1. clean Si(100)-p(2×2) buckled-dimer surface after addition of 3.4 HF per nm², recoil ejection of SiF from the surface, COM kick to SiF along the outward normal, E<sub>recoil</sub> = 8.667 eV, 3 Si-Si bonds to slab, group's Si at depth 1.51 Å from topmost atom, A<sub>cell</sub> = 1.18 nm², T = 0 K, one run: r²SCAN molecular dynamics force pulling the SiF back (at 8.8 fs) 3.46 eV/Å, force pulling the SiF back (at 19.3 fs) 4.62 eV/Å, force pulling the SiF back (at 29.8 fs) 2.79 eV/Å, force pulling the SiF back (at 44.8 fs) 1.27 eV/Å, force pulling the SiF back (at 61.3 fs) 1.13 eV/Å, force pulling the SiF back (at 79.3 fs) 1.06 eV/Å